Calculated properties

Calculations on the AgMo6Te6(001) surface (C2/m) (outermost layer half a plane of Ag, subsurface Te) with r2SCAN+rVV10 yield a surface energy of 0.38 J/m2.
Calculations on the (100) surface of Ca3Ag2Zn (P4/mmm) (ending in 3 Ca over Ag2Zn and, on the other side, ending in Ag2Zn over 3 Ca) with r²SCAN yield a mean surface energy of 0.85 J/m² and a mean tensile surface stress averaged over directions of 0.1 N/m.
Calculations on the GdLuO3(110) surface (Pnma) (outermost layer Gd (out of GdO), subsurface O, O (out of GdO), O, 2 Lu, O, GdO, O, O, GdO and O, from the bulk band edges) with HSE yield an ionization energy of 5.06 eV.
With r²SCAN, we obtain for the (10-110) surface of Ba2CaB6O12 (R-3c) (ending in O over O and O) an outer atoms move out from slab middle (O) of -0.39 Å.
Calculations on the C10H18MnN2O8(010) surface (P2_1/c) (outermost layer 2 H (out of 3 H), subsurface CH (out of CH2O), H, HN, CH, HO (out of CH2O), CO, H (out of 3 H) and CO2) with r2SCAN+rVV10 yield a theoretical gap at face of 2.36 eV.
With HSE, we obtain for C on Si's site next to Cl on C's site in 4H-SiC (P63mc) (remark: C_Si–Cl_C can rearrange into a lower defect) a binding energy (positive if they attract) (C_Si(0) + Cl_C(+3) → C_Si–Cl_C(+3)) of 1.54 eV, a binding energy (positive if they attract) (C_Si(0) + Cl_C(+2) → C_Si–Cl_C(+2)) of 2.45 eV, a binding energy (positive if they attract) (C_Si(0) + Cl_C(+1) → C_Si–Cl_C(+1)) of 2.64 eV and a binding energy (positive if they attract) (C_Si(0) + Cl_C(0) → C_Si–Cl_C(0)) of 2.53 eV.
Calculations on the Ba3Ta2O8(0001) surface (R-3m) (outermost layer Ba, subsurface 3 O, from the bulk band edges) with HSE yield an electron affinity of -0.62 eV.
Calculations on a random alloy of LaY0.25Pd0.75O3 (Pnma) with r²SCAN yield a mean nearest neighbour distances (Y–O) of 2.22 Å and a mean nearest neighbour distances (Pd–O) of 2.12 Å.
With HSE, we obtain for Mo_Sm in β-RbSmMo2O8 (remark: 4f levels left out) a transition level above valence band (+3/+2) of 0.65 eV, a transition level below conduction band (+3/+2) of 4.46 eV, a transition level above valence band (+2/+1) of 1.96 eV, a transition level below conduction band (+2/+1) of 3.15 eV, a transition level above valence band (+1/0) of 2.94 eV and a transition level below conduction band (+1/0) of 2.16 eV.
With r²SCAN, we obtain for the SrCaZn2F8(101) surface (I-4) (outermost layer F, subsurface Zn, from the bulk band edges) an ionization energy of 8.61 eV.
Calculations on the BaNb8O14(110) surface (Pbam) (outermost layer Nb, subsurface 2 O, from the bulk band edges) with HSE yield an electron affinity of 3.96 eV.
With r2SCAN+rVV10 with HSE06 band edges, we obtain for C_P in Ba3SnP3 (P2_1/c) (4e Wyckoff site, (x, y, z) = (0.17, 0.13, 0.43)) a unpaired electrons (charge +1) of 0.00, a unpaired electrons (charge 0) of 1 and a unpaired electrons (charge -1) of 0.00.